Computed values

r²SCAN gives NaSr3IrO6 (sodium strontium iridium oxide) [R-3c, rhombohedral] a number of electrons in occupied 5d states per Ir atom of 6.4, an occupied Ir 5d band center relative to the valence band maximum of -4.54 eV, a number of electrons in occupied 2p states per O atom of 5.1 and an occupied O 2p band center relative to the valence band maximum of -3.17 eV.
r²SCAN gives BaAl2Si2 [Cmcm] a number of electrons in occupied 5p states per Ba atom of 5.9, a barium 5p band centre (filled states only, Fermi level at zero) of -14.22 eV, a number of electrons in occupied 3p states per Al atom of 2.2, an aluminum 3p band centre (filled states only, Fermi level at zero) of -3.56 eV, a number of electrons in occupied 3p states per Si atom of 3.2 and a silicon 3p band centre (filled states only, Fermi level at zero) of -3.29 eV.
r2SCAN+rVV10 predicts that KTl3Th2Te6 (potassium thallium thorium telluride) [C2/m, monoclinic] has a number of electrons in occupied 3p states per K atom of 6.0, an occupied K 3p band center relative to the valence band maximum of -13.64 eV, a number of electrons in occupied 6s states per Tl atom of 1.9, an occupied Tl 6s band center relative to the valence band maximum of -4.91 eV, a number of electrons in occupied 6p states per Tl atom of 1.0 and a number of electrons in occupied 6d states per Th atom of 2.4.
r2SCAN+rVV10 gives BiSbP [P-1, triclinic] a number of electrons in occupied 5p states per Sb atom of 3.1, an antimony 5p band centre (filled states only, Fermi level at zero) of -3.51 eV, a number of electrons in occupied 3p states per P atom of 3.4 and a phosphorus 3p band centre (filled states only, Fermi level at zero) of -4.04 eV.
r²SCAN predicts that Sc3Mg3Pt2 intermetallic [P-62m, hexagonal] has a number of electrons in occupied 3d states per Sc atom of 2.0, a scandium 3d band centre (filled states only, Fermi level at zero) of -2.03 eV, a number of electrons in occupied 5d states per Pt atom of 9.1 and a platinum 5d band centre (filled states only, Fermi level at zero) of -3.73 eV.
r²SCAN gives BiGa2AlS6 (bismuth gallium aluminum sulfide) [C2/c, monoclinic] a number of electrons in occupied 6s states per Bi atom of 2.0, an occupied Bi 6s band center relative to the valence band maximum of -9.87 eV, a number of electrons in occupied 6p states per Bi atom of 2.0, a number of electrons in occupied 4s states per Ga atom of 1.0, an occupied Ga 4s band center relative to the valence band maximum of -7.54 eV and a number of electrons in occupied 4p states per Ga atom of 1.6.
r²SCAN gives Rh4SiB [C2/c, monoclinic] a number of electrons in occupied 4d states per Rh atom of 8.3, a rhodium 4d band centre (filled states only, Fermi level at zero) of -2.80 eV, a number of electrons in occupied 3p states per Si atom of 2.6, a silicon 3p band centre (filled states only, Fermi level at zero) of -4.46 eV, a number of electrons in occupied 2p states per B atom of 2.3 and a boron 2p band centre (filled states only, Fermi level at zero) of -4.33 eV.
r2SCAN+U predicts that CuOsF7 (copper osmium fluoride) [Imma, orthorhombic] has a number of electrons in occupied 3d states per Cu atom of 9.1, an occupied Cu 3d band center relative to the valence band maximum of -3.75 eV, a number of electrons in occupied 5d states per Os atom of 5.0, an occupied Os 5d band center relative to the valence band maximum of -4.37 eV, a number of electrons in occupied 2p states per F atom of 5.5 and an occupied F 2p band center relative to the valence band maximum of -4.09 eV.
r2SCAN+rVV10 gives Ba2CeHgSe5 (barium cerium mercury selenide) [Cmc2_1, orthorhombic] a number of electrons in occupied 5p states per Ba atom of 6.0, an occupied Ba 5p band center relative to the valence band maximum of -12.39 eV, a number of electrons in occupied 5d states per Ce atom of 2.2, a number of electrons in occupied 4f states per Ce atom of 1.0, an occupied Ce 4f band center relative to the valence band maximum of -1.02 eV and a number of electrons in occupied 5d states per Hg atom of 9.9.
r2SCAN+rVV10 predicts that K3Bi2ScSe6 (potassium bismuth scandium selenide) [C2/m, monoclinic] has a number of electrons in occupied 4p states per Se atom of 4.9 and an occupied Se 4p band center relative to the valence band maximum of -1.74 eV.
r²SCAN predicts that Sc2CrSi2 (scandium chromium silicide) [C2/m, monoclinic] has a number of electrons in occupied 3d states per Sc atom of 1.9, a scandium 3d band centre (filled states only, Fermi level at zero) of -1.79 eV, a number of electrons in occupied 3d states per Cr atom of 5.1, a chromium 3d band centre (filled states only, Fermi level at zero) of -2.03 eV, a number of electrons in occupied 3p states per Si atom of 3.2 and a silicon 3p band centre (filled states only, Fermi level at zero) of -3.00 eV.
r2SCAN+rVV10 gives Cs2RbLaCl6 (cesium rubidium lanthanum chloride) [C2/m, monoclinic] a number of electrons in occupied 5p states per Cs atom of 6.0, an occupied Cs 5p band center relative to the valence band maximum of -5.80 eV, a number of electrons in occupied 4p states per Rb atom of 6.0, an occupied Rb 4p band center relative to the valence band maximum of -8.01 eV, a number of electrons in occupied 5d states per La atom of 1.6 and a number of electrons in occupied 4f states per La atom of 0.2.